amorphous In-Ga-Zn oxide (In:Ga:Zn = 1:4:1), O atom (bonded to 1 In and 2 Ga; 3.06 Å from the defect) at interstitial H (charge -1; as a hydroxyl; nearest metals Ga at 2.3 Å, Ga at 2.4 Å, Ga at 2.6 Å, Ga at 2.7 Å and Ga at 2.8 Å) by LAK on r²SCAN geometries (remark: such values missed their lab check; a learned potential made the glass; metals trap two of the electrons, and in HSE06 such forms are almost never as stable as charge +1; includes a lasting rearrangement of the glass) → ¹⁷O QCC (C_Q) 4.30 MHz
Pt_i in amorphous HfO$_{2}$, charge +3, Fermi level at mid-gap, mean over cells' lowest sites by r²SCAN+rVV10 on r²SCAN geometries (remark: not checked against measurements; a learned potential made the glass) → incorporation energy with respect to bulk Pt 4.41 eV, solution energy relative to an isolated Pt atom -1.70 eV
Ag_2/ML-MoSe$_{2}$ (ML = monolayer), lowest form found, unreacted with the surface by rev-vdW-DF2 (remark: the same calculation in r2SCAN+rVV10 missed its lab check) → cluster binding energy per atom vs. separated adatoms on the surface (positive = bound) 0.53 eV, E$_{detach}$ (one atom to an isolated adatom) 1.06 eV, energy per atom relative to the bulk metal 1.54 eV, binding energy per atom relative to free atoms (positive = bound) 1.23 eV
Ru diffusing along the Cu(111)/TiN(111) CSL interface (Ti termination), matched at 4:3 surface cells, rotated by 30°, TiN strained by -2.4% and -2.4% by DFT (r2SCAN) (remark: this method missed its lab check; an idealized interface) → E(substitutional Ru) − E(most stable Ru state there) 0.00 eV, energy difference between the substitutional Ru–vacancy pair on Cu sites and the most stable state of Ru there 0.95 eV
the gas-phase dissociative electron attachment e⁻ + SbH(tBu)2 → Sb(tBu)2 + H⁻ by CCSD(T)//ωB97X-D3(BJ) (remark: not checked against measurements) → 0 K thermochemical threshold energy 2.11 eV
amorphous indium gallium zinc oxide with an atomic ratio of In:Ga:Zn = 3:1:2, H atom (of a hydroxyl; nearest O at 0.968 and 2.30 Å; its O has Zn at 1.89 Å (which has 4 O), Zn at 1.97 Å (5 O)) at interstitial H (charge -1; as a hydroxyl; nearest metals Zn at 2.4 Å, Zn at 2.5 Å, Ga at 2.9 Å, Ga at 3.2 Å and In at 3.3 Å) by LAK on r²SCAN geometries (remark: such values missed their lab check, which had only other elements; a learned potential made the glass; it may ionize in a larger cell; metals trap two of the electrons, and in HSE06 such forms are almost never as stable as charge +1; includes a lasting rearrangement of the glass) → C_Q (e²qQ/h) of ²H 0.294 MHz, quadrupolar asymmetry 0.06
the transition state of the gas-phase ligand exchange Pt(CH3)3Cp + Zn(C2H5)2 → Pt(C2H5)(CH3)2Cp + Zn(C2H5)(CH3), singlet path, step 2 of 2 by ωB97X-D3(BJ) → distance between the Zn and C atoms that become bonded in the reaction 2.10 Å, Mayer bond order of the new Zn–C bond made by the reaction 0.69
interstitial N at the Σ5 (310)[001] symmetric tilt grain boundary in fcc Cu, one N atom per 0.20 nm² of boundary, pulled along its normal at 0 K with the lateral lattice held, 40-site bicrystal 3.6 Å across at its narrowest with boundaries 12 Å apart, strain counted from the clean bicrystal's length, tension positive by DFT (PBEsol) → σ$_{nn}$(ε = 15.75%) 14.4 GPa, σ$_{nn}$(ε = 16.5%) 13.8 GPa
substitutional In on an Hf site near the amorphous HfO$_{2}$/amorphous InGa$_{3}$Zn$_{2}$O$_{8}$ interface, 0.6 Å into the amorphous HfO2 from interface 2, at a site bonded to 6 O by TASK (remark: one site in one model; shallow levels aren't counted; includes a wider rearrangement of the stack) → stable charge state at the a-InGa$_{3}$Zn$_{2}$O$_{8}$ VBM 1 e, stable charge state with the Fermi level at the conduction band minimum of a-InGa$_{3}$Zn$_{2}$O$_{8}$ -1 e
SiCO glass without hydrogen (carbon content 9 at.%, represented by Si$_{42}$C$_{10}$O$_{64}$), reaction Si-C + CH3OH → Si-OCH3 + H-C of one molecule with one Si-C bond, at one 2.05 Å bond picked for a low transition state, with the attacked Si bonded to 2 O and 2 C, and the leaving C to 4 Si at angles of 100°, 101° and 113° to the bond by PBE0-D3(BJ) on r²SCAN+rVV10 geometries (remark: the same calculation in r2SCAN+rVV10 missed its lab check on reaction energies; the glass is a bond-switching model) → ΔE$_{rxn}$ (vs. free molecule + empty glass, negative = favourable) -0.85 eV
4H-SiC (P6$_{3}$mc, hexagonal), complex formed by B incorporated on the C sublattice and Mg incorporated on the Si sublattice, 4H polytype, charge 0, spin 1/2, on the hexagonal site of Si and the quasi-cubic site of C, about C1 symmetry, nucleus: Si with 4 C at 1.86 to 1.88 Å, 1.86 Å from the atom with the most spin by DD-PBE0 on HSE06 geometries (remark: this charge is never the stable one) → Voronoi spin population of the atom 0.003 electrons
Pd2In (Pnma), (010) top surface, current along [100], single crystal with fully diffuse surfaces by r²SCAN + a Boltzmann size-effect model (remark: not checked against measurements; its bulk resistivity comes from a calculation that missed its lab check) → electrical resistivity as a 5 nm thin film at 295 K 48.3 μΩ-cm, electrical resistivity as a 10 nm thin film at 295 K 36.0 μΩ-cm, electrical resistivity as a 20 nm thin film at 295 K 29.3 μΩ-cm
the reaction SiClOC(CH3)(CHC(CH3)(O))* → SiOC(CH3)(CHC(CH3)(O))* + Cl* on Sc/Si-terminated ScSi(010) (axes c < a < b) by harmonic transition-state theory on rev-vdW-DF2 (remark: this method missed its lab check on barriers) → 200 °C forward rate constant, log10(k/s⁻¹) 12.5, 300 °C forward rate constant, log10(k/s⁻¹) 12.6, 400 °C forward rate constant, log10(k/s⁻¹) 12.6, log10 k$_{b}$ (s⁻¹ per site, unit coverages) at 300 °C 4.9
MgO, Co incorporated on the Mg sublattice, net spin 0 μB at charge +1 and 1 μB at charge 0, in a metastable form at charge 0 by HISS + one-dimensional multiphonon theory with HSE06 coupling (remark: the spin is unsure; a lower electronic state was found; a real capture probably passes through an excited state; other routes probably dominate; depends on where the coupling is taken; such values missed their lab check badly, and real capture can be far faster) → direct NMP hole capture cross section, 300 K, charge state 0 1.3e-21 cm²
the reaction Mo(CH2CHCH2)Cp(CO)* → MoCp(CO)* + CH2CHCH2* on Mo(321) by harmonic transition-state theory on rev-vdW-DF2 (remark: this method missed its lab check on barriers; an adsorbate's ring lies on the surface, and has nearly left its metal) → 200 °C forward rate constant, log10(k/s⁻¹) 8.4, 300 °C forward rate constant, log10(k/s⁻¹) 9.3, 400 °C forward rate constant, log10(k/s⁻¹) 9.9
Ge(100)-2×1 with each dimer capped by one OH and one H and all OH aligned along one side of the row, etch step (*Ge)2(*GeH)Ge(OH) + HF(g) + H2O(g) → (*Ge)(*GeH)GeF(OH) + *GeH + H2O(g) (HF breaking the Ge-Ge back bond, with H2O as the proton's relay), at the Ge that starts bonded to O at 1.80, Ge at 2.44, Ge at 2.45 and Ge at 2.52 Å, whose 2.44 Å bond breaks, 1.28 nm² cell by r²SCAN+rVV10 → Δμ$_{z}$ per cell (TS − initial surface, z pointing out of the surface) 0.03 e Å, partial atomic charge (Hirshfeld) of the reacting F in the transition structure -0.21 e, partial atomic charge (Hirshfeld) of the reacting O in the transition structure -0.13 e, Δμ per cell along the outward normal (final minus initial surface, any gaseous product removed) -0.23 e Å
oxidation of the Ge–Si bond in SiGe (modeled by the cluster GeH(SiH$_{3}$)(OH)-SiH$_{3}$) by H$_{2}$O$_{2}$ combined with HCl in aqueous solution, 3 further explicit waters, etchant at 1 mol/L, its parts already together, multistep oxidation by ωB97M-V/SMD//B3LYP-D4 (remark: this method missed its lab check) → ΔG(separated reactants → reactant complex) at 25 °C 9.4 kJ/mol, Gibbs energy change at 25 °C on going from the separated reactants to transition state 1 (Si-O formation accompanied by 2 H transfers) 78.8 kJ/mol, ΔG for forming the first intermediate from the separated reactants at 25 °C, prior to bond cleavage 66.6 kJ/mol, free energy of the second transition state (Ge–Si bond breaking) relative to the isolated reactants at 25 °C 88.6 kJ/mol, Gibbs energy of the second reaction intermediate referenced to the infinitely separated reactants (after bond scission, with no group in its place, 25 °C) 46.8 kJ/mol, Gibbs energy of the third transition state relative to the separated reactants (Ge-O forms, O-O breaks and H transfer, 25 °C) 84.6 kJ/mol
clean (111) surface of rhodium, band of the symmetric C-H stretch of CH3 bonded to three Rh (one mode per cell) at the reacting site after the step InMe3 → InMe2* + Me*, 1.0 nm² cell by r²SCAN+rVV10 (remark: such values missed their lab check in r2SCAN+rVV10; the product may have lower forms) → ν̃_harm 2757 cm^-1, 0→1 transition wavenumber (Morse oscillator estimate) 2609 cm^-1, harmonic frequency with H replaced by D 1976 cm^-1
rutile TiO$_{2}$, Ni incorporated on the Ti sublattice, net spin 0 μB at charge 0 and 1 μB at charge -1 by DFT (r2SCAN) (remark: the same atoms are lower as another defect; the spin is unsure; a lower electronic state was found; depends on the cell's size; such barriers missed their lab check, and real ones can be far lower) → electron capture barrier from Marcus theory (initial charge state 0) 0.35 eV
a-Sn-Zn-O (Sn:Zn = 1:1) containing an H_i defect, charge +1, as a hydroxyl whose O is bonded to Zn at 1.96 Å, Zn at 2.07 Å, Sn at 2.26 Å, with the next O 2.08 Å from H by DFT (r2SCAN) (remark: a learned potential made the glass; this method's wavenumbers just missed their lab check) → O-H stretching frequency in the harmonic approximation 3588 cm^-1, d_O-H 0.975 Å, net atomic charge of H from Bader analysis 0.61 e
cubic HfN (Fm$\bar{3}$m, cubic), vacancy-mediated Ca diffusion, on Hf's site, paired with a vacancy of Hf by DFT (r2SCAN) (remark: this method missed its lab check) → E$_{a}$ for diffusion at constant c$_{v}$ 4.73 eV
hexagonal La$_{2}$O$_{3}$ (P$\bar{3}$m1, trigonal), complex formed by Al incorporated on the La sublattice and an O-site vacancy, charge +1, at a 6-fold site of O, C1 but nearly Cs symmetry, local vibrational mode: the highest of 4 by DFT (r2SCAN) (remark: its lab check passed, but had no case like this) → ν$_{harm}$ 668 cm^-1
a-Al$_{2}$SiO$_{5}$, reaction Si-O + HCl → Si-Cl + H-O of one molecule with one Si-O bond, at one 1.63 Å bond picked as typical, with the attacked Si bonded to 4 O, and the leaving O to 2 Si at an angle of 137° to the bond by r²SCAN+rVV10 (remark: this method missed its lab check on reaction energies; a learned potential made the glass; other bonds change too; the search is unsure in glasses with a metal; includes a lasting rearrangement of the glass) → G(products) − G(reactants) at 25 °C with each gas at 1 bar 1.86 eV, G(products) − G(reactants) at 400 °C with each gas at 1 bar 2.43 eV, G(products) − G(reactants) at 900 °C with each gas at 1 bar 3.14 eV
a-SiO$_{2}$ (4.1 OH/nm²), band of the bend of OH bonded to Si (the 2nd highest in wavenumber of 3 such; one mode per cell) at the reacting site after the step O-H* + O-MoOCl3* → (O)2MoOCl2* + HCl (earlier: MoOCl4 binds at O-H and loses Cl as HCl), 1.5 nm² cell by DFT (PBEsol) (remark: such values missed their lab check in r2SCAN+rVV10; one small patch, and a learned potential made the glass; another conformer than in r2SCAN+rVV10; the product may have lower forms) → ν̃_harm 922 cm^-1
ZrSiO4 (I41/amd), Y on Zr's site, charge +1, spin 1, about C1 symmetry by DD-PBE0 on HSE06 geometries → sum of O atomic spin populations 2.07 electrons, sum of Si atomic spin populations -0.03 electrons, sum of Y atomic spin populations 0.00 electrons, sum of Zr atomic spin populations -0.04 electrons
single-layer ZrS$_{2}$ stacked on polar single-layer Al$_{2}$Se$_{3}$ with the α-In$_{2}$Se$_{3}$ structure, 1×1 on 1×1 cells, the polar layer strained to fit, the polar layer's dipole towards ZrS2, which lies on its fourfold side by rev-vdW-DF2 (remark: not checked against measurements; rough, as the gap is nearly or fully closed; sensitive to the choice of valence shells) → E$_{b}$ 20.49 meV Å⁻², van der Waals gap (distance between facing atomic planes) 3.030 Å
the third transition state in the aqueous cleavage of the Si-Si bond of SiH2F-SiH3 (a cluster model of silicon) by water (helped by H3PO4), 3 further explicit waters, etchant at 1 mol/L, associative path; at this point: 2 H transfers by B3LYP-D4/C-PCM → internuclear distance of the scissile Si–Si bond to the leaving group 4.137 Å, imaginary-mode frequency ν$_{i}$ (magnitude) 689 cm^-1
Ge vacancy near the SiO$_{2}$/strained Si$_{0.75}$Ge$_{0.25}$(110) interface (in-plane lattice parameter of Si), 4.8 Å into the Si0.75Ge0.25 from interface 1, at a site bonded to 1 Ge + 3 Si by hybrid DFT (HSE06) (remark: one site in one model) → total spin magnetisation in charge state +1 1 Bohr magnetons, shortest Si···Si separation across the vacancy, charge state +1 2.72 Å, maximum Hirshfeld spin moment on a single atom (Ge), charge state +1 0.36 Bohr magnetons
amorphous indium-zinc oxide (5:1 In:Zn), H atom (neighbours Zn at 1.73 Å (which has 3 O), In at 2.13 Å (5 O), In at 2.28 Å (4 O); nearest O at 2.69 and 2.83 Å) at an O vacancy holding one H (charge +1; as H on metal; the missing O was bonded to 2 In and 2 Zn; nearest metals Zn at 1.9 Å, In at 2.2 Å, In at 2.3 Å, Zn at 2.7 Å and In at 3.8 Å) by LAK on r²SCAN geometries (remark: such values missed their lab check, which had only other elements; a learned potential made the glass) → C_Q (e²qQ/h) of ²H 0.033 MHz, quadrupolar asymmetry 0.66
Si–O bond cleavage in Si(OH)$_{3}$-OTi(OH)$_{3}$ (titanium silicate cluster model) by HF with H$_{3}$O⁺ in aqueous solution, 3 further explicit waters, etchant at 1 mol/L, its parts already together, associative path by PBE0-D3(BJ)/SMD//B3LYP-D4 (remark: this method missed its lab check; the metal has fewer neighbors than in many solids, so may react far more easily than its film; the metal may hold too few waters; forms with a further bridge, which can be much lower, were left out) → activation free energy at 25 °C (largest rise from the reactants or any earlier minimum) 36.5 kJ/mol, log10 of the reaction rate per bond in 1/s from the Eyring equation at 25 °C with the preassociated etchant complex at 1 M 6.4
reaction Ni(iPr-amd)2* + H* → Ni(iPr-amd)* + HiPr-amd* on Si-terminated NiSi2(111), HiPr-amd: N,N'-diisopropylacetamidine, iPr-amd: N,N'-diisopropylacetamidinate by r²SCAN+rVV10//rev-vdW-DF2 (remark: this method puts whole depositions too far uphill) → energy change of the surface reaction, each species adsorbed on its own -1.75 eV
lone Sb adatom on stepped Hf(0001) at the B step (triangular microfacet) by transition-state theory on PBEsol (remark: the same calculation in r2SCAN+rVV10 missed its lab check on barriers) → terrace site-to-site jump frequency per path at 25 °C 3.9e+10 s⁻¹, terrace site-to-site jump frequency per path at 100 °C 8.4e+10 s⁻¹